Simulation summary

hydroxylated monoclinic ZrO2(-111) facet bearing 4.5 bridging OH groups per square nanometer, tetrakis(dimethylamido)hafnium adsorbed on a full inhibitor layer of aniline (bound by aniline + OH* → C6H6N* + H2O; 2.3 per nm²), less one molecule per cell,, 1.33 nm² of surface per supercell; r²SCAN+rVV10 (remark: not checked against measurements); molecular adsorption energy, E(surface + molecule) − E(surface) − E(molecule): -1.16 eV